{"compound": "ordered In0.25Ga0.75As", "space_group": "Amm2, no. 38", "method": "mBEEF", "remark": "doubtful: it includes the strain energy of another functional's geometry", "mixing energy relative to InAs and GaAs in the P42/mnm structure [meV/atom]": 22.63}
{"compound": "ordered In0.75Ga0.25As", "space_group": "Amm2, no. 38", "method": "r2SCAN+D3(BJ)", "remark": "doubtful: it includes the strain energy of another functional's geometry", "mixing energy relative to InAs and GaAs in the P42/mnm structure [meV/atom]": 16.95}